Calculated properties

Task: estimate the rev-vdW-DF2 result for a sheet of lead selenide in Cmcm (4-layer-thick film).
Answer: ionization potential 4.63 eV

Q: What does DFT (PBE) give for the (100) face of MgZn₂O₃ in C2 (14.5-Å-thick slab)?
A: The ionization potential is 5.57 eV.

Q: What does PBE+D3(BJ) give for a sheet of antimony telluride in Pnma (1-layer-thick film)?
A: The ionization potential is 4.79 eV.

Task: estimate the PBE0@PBE result for the (11-20) face of Mg₂PCl in P-6m2 (4.5-Å-thick slab).
Answer: ionization potential 6.20 eV

Task: estimate the DFT (PBE) result for the (001) surface of CaWO4 in I41/a (8.6 Å film).
Answer: ionization potential 7.61 eV

Q: What does DFT (PBEsol) give for the (11-20) face of Mg₂Zn₃S₅ in R3m (3.9-Å-thick slab)?
A: The ionization potential is 6.37 eV.

Q: What does PBE0@PBE give for the (010) face of HZO in P2₁/m (3.6-Å-thick slab)?
A: The ionization potential is 7.64 eV.

Q: What does HSE06@PBE give for the (100) face of Zr₂SnSiO₈ in I-4m2 (3.4-Å-thick slab)?
A: The ionization potential is 7.86 eV.

Q: What does DFT (PBE) give for the (11-20) face of copper indium telluride in P3m1 (6.6-Å-thick slab)?
A: The ionization potential is 4.80 eV.

Task: estimate the DFT (PBEsol) result for the (11-20) face of In₂GaSb₃ in P3m1 (6.8-Å-thick slab).
Answer: ionization potential 4.62 eV

Task: estimate the r²SCAN+rVV10 result for the (11-20) face of LaY₃O₆ in P3m1 (7.4-Å-thick slab).
Answer: ionization potential 4.42 eV

Task: estimate the DFT (PBE) result for the (11-20) face of Cd₂ZnTe₃ in P3m1 (6.8-Å-thick slab).
Answer: ionization potential 5.28 eV

Task: estimate the DFT (PBEsol) result for the (11-20) face of ScInN₂ in P3m1 (7.1-Å-thick slab).
Answer: ionization potential 4.66 eV

Q: What does r2SCAN meta-GGA give for the (010) surface of HfSiO4 in Cmmm (16.4 Å film)?
A: The ionization potential is 7.32 eV.

Q: What does DFT (PBEsol) give for the (11-20) surface of Al4AsSb3 in R3m (4.3 Å film)?
A: The ionization potential is 5.28 eV.

Task: estimate the DFT (PBEsol) result for a (110) film of SnPtTe4 (about 11 Å thick ({100} on the underlying cubic axes), with Zr for the outermost Pt).
Answer: ionization potential 4.89 eV